Computed values

| Formula | Symmetry | System | Functional | Remark | Result |
|---|---|---|---|---|---|
| ordered LaTa₀.₅Nb₁.₅Au₂ | C222, no. 21 | - | PET-OMat-S (machine-learned potential) | - | wavenumber of the lowest-lying optical phonon at the Brillouin zone centre (negative if imaginary) -68.08 1/cm |
| YNiNS | R-3m, no. 166 | - | rVV10 | - | wavenumber of the lowest-lying optical phonon at the Brillouin zone centre (negative if imaginary) -30.67 1/cm |
| AtBr3 | Cmc21 | - | PET-MAD-S 1.6+D3(BJ) (machine-learned potential) | doubtful: it relaxed to a cell whose proportions differ from the given one's by over 8% | wavenumber of the lowest-lying optical phonon at the Brillouin zone centre (negative if imaginary) 21.76 1/cm |
| K₂Li₂HfTe₄ | C222, no. 21 | - | r2SCAN | - | wavenumber of the lowest-lying optical phonon at the Brillouin zone centre (negative if imaginary) 31.90 1/cm; average electronic part of the relative permittivity 4.419; n∞ (orientational average) 2.102 |
| Li₂Pb₂Se₃ | C2/m, no. 12 | - | PBEsol | - | wavenumber of the lowest-lying optical phonon at the Brillouin zone centre (negative if imaginary) 47.95 1/cm |
| ordered Pb₂PI₀.₅Br₀.₅ | P2/m, no. 10 | keeping the Ba₄P₂IBr lattice | PBEsol | - | wavenumber of the lowest-lying optical phonon at the Brillouin zone centre (negative if imaginary) -65.93 1/cm |
| VPd₃ | Pm-3m, no. 221 | +2.4% biaxial strain in (111), no Poisson relaxation | PBEsol | not the ground state | wavenumber of the lowest-lying optical phonon at the Brillouin zone centre (negative if imaginary) 117.8 1/cm |
| ordered Cd₀.₇₅Zn₀.₂₅S₀.₇₅Se₀.₂₅ | R3m, no. 160 | - | PBEsol | - | wavenumber of the lowest-lying optical phonon at the Brillouin zone centre (negative if imaginary) 49.11 1/cm |
| CTe₂ | Pa-3, no. 205 | P = 6 GPa | PET-OMat-S+D3(BJ) (machine-learned potential) | - | wavenumber of the lowest-lying optical phonon at the Brillouin zone centre (negative if imaginary) -105.5 1/cm |
| RbLiZnTe₂ | P3m1, no. 156 | - | SevenNet-l3i5 (machine-learned potential) | - | wavenumber of the lowest-lying optical phonon at the Brillouin zone centre (negative if imaginary) 44.34 1/cm |
| MgBi₄O₈ | P-1, no. 2 | (001) in-plane biaxial strain of +1% | r2SCAN | - | wavenumber of the lowest-lying optical phonon at the Brillouin zone centre (negative if imaginary) 47.34 1/cm |
| ordered NiSn₁.₂₅Ge₀.₇₅ | P-43m, no. 215 | under uniaxial strain of +1.6% in the [001] direction | PBEsol | - | wavenumber of the lowest-lying optical phonon at the Brillouin zone centre (negative if imaginary) 55.75 1/cm |